Simulation summary

## ScPd3Cu2 in Cmmm
DFT (r2SCAN) results
mean interband ε2 from 800 to 2500 nm: 42